{"formula": "Al2Rh4O9", "sg": "P-3c1, #165", "xc": "HSE06", "cell volume per atom [A^3/atom]": 10}
{"formula": "rutile tin dioxide", "sg": "P4_2/mnm, #136", "xc": "G₀W₀@r2SCAN", "computed minimum direct gap minus fundamental gap from G0W0, excluding exciton binding [eV]": 0.00}